Within HSE, Sr2CdO3 (Imm2) (+2.4% biaxial strain in the (001) plane) (remark: without LO-TO splitting) is found to have a highest Γ-point phonon frequency of 463 cm^-1.
Mo4MgGeC2 (P-6m2) was studied in DFT-LDA, where its E_form equals -0.11 eV/atom.
Within EV93, K3RbPd2H4 (Amm2) is found to have an average high-frequency dielectric constant of 4.750 and a zero-frequency electronic refractive index (directional average) of 2.179.
Within HISS, ZrTiNi2Ge4 (P4mm) (at p = 5 GPa) is found to have a computed E_gap of 0.00 eV.
Within GGA-PBEsol, NaLuPoTe (R-3m) is found to have a lattice parameter a of 4.341 Å, a cell length c of 45.38 Å, a ρ of 7.191 g/cm^3 and a mean distance to the closest neighbouring atom of 3.087 Å.
BaAgBr6 (R-3m) was studied in PET-MAD-S 1.6 (machine-learned potential), where its frequency of the lowest Γ-point optical mode (negative values denote imaginary frequencies) equals -52.70 cm^-1.
Within MACE-MPA-0 (machine-learned potential), SrPbHf2O6 (Imm2) is found to have an E_form of -3.15 eV/atom.
Within GGA-PBEsol, Be3PbS3Se (P3m1) (remark: without LO-TO splitting) is found to have a highest Γ-point phonon frequency of 543 cm^-1.